Simulation summary

| Crystal | Case | Functional | C-Hf-N angle [degrees] | Smallest Cl-Hf-Cl angle [degrees] | Largest Cl-Hf-Cl angle [degrees] | Smallest Cl-Hf-N angle [degrees] | Largest Cl-Hf-N angle [degrees] |
|---|---|---|---|---|---|---|---|
| gaseous HfCl3(dmp)⁺ | doublet, cation of: trichloro(3-dimethylaminopropyl)hafnium | ωB97X-D3(BJ) | 73 | 103 | 119 | 95 | 120 |